Calculated properties

Compound  Space group  Functional  Result
CuAgZn5  P4/mmm  r2SCAN  imaginary dielectric function ε2 (interband only) at 0.5 eV 64; imaginary dielectric function ε2 (interband only) at 0.75 eV 23; imaginary dielectric function ε2 (interband only) at 1 eV 11; imaginary dielectric function ε2 (interband only) at 1.25 eV 5.4; imaginary dielectric function ε2 (interband only) at 1.5 eV 5.2; imaginary dielectric function ε2 (interband only) at 2 eV 6.6
Au3InPd  Cmcm, orthorhombic  r2SCAN  imaginary dielectric function ε2 (interband only) at 3 eV 9.6; imaginary dielectric function ε2 (interband only) at 5 eV 5.5
As2BaCuMn  I-4m2, tetragonal  r2SCAN  imaginary dielectric function ε2 (interband only) at 3 eV 8.9; imaginary dielectric function ε2 (interband only) at 5 eV 7.7
Ca5La  P4/mmm, tetragonal  r2SCAN  imaginary dielectric function ε2 (interband only) at 0.5 eV 90; imaginary dielectric function ε2 (interband only) at 0.75 eV 38; imaginary dielectric function ε2 (interband only) at 1 eV 24; imaginary dielectric function ε2 (interband only) at 1.25 eV 19; imaginary dielectric function ε2 (interband only) at 1.5 eV 13; imaginary dielectric function ε2 (interband only) at 2 eV 6.0
PdSrTl2  Cmcm, orthorhombic  r2SCAN  imaginary dielectric function ε2 (interband only) at 0.5 eV 56; imaginary dielectric function ε2 (interband only) at 0.75 eV 47; imaginary dielectric function ε2 (interband only) at 1 eV 38; imaginary dielectric function ε2 (interband only) at 1.25 eV 27; imaginary dielectric function ε2 (interband only) at 1.5 eV 16; imaginary dielectric function ε2 (interband only) at 2 eV 17
Ag5AuY6  Cmmm, orthorhombic  r2SCAN  imaginary dielectric function ε2 (interband only) at 3 eV 5.4; imaginary dielectric function ε2 (interband only) at 5 eV 5.5
B6RuY2  Pbam, orthorhombic  r2SCAN  imaginary dielectric function ε2 (interband only) at 0.5 eV 11; imaginary dielectric function ε2 (interband only) at 0.75 eV 6.9; imaginary dielectric function ε2 (interband only) at 1 eV 12; imaginary dielectric function ε2 (interband only) at 1.25 eV 12; imaginary dielectric function ε2 (interband only) at 1.5 eV 16; imaginary dielectric function ε2 (interband only) at 2 eV 18
Co2ZnGa  P4/mmm  r2SCAN  imaginary dielectric function ε2 (interband only) at 3 eV 11; imaginary dielectric function ε2 (interband only) at 5 eV 11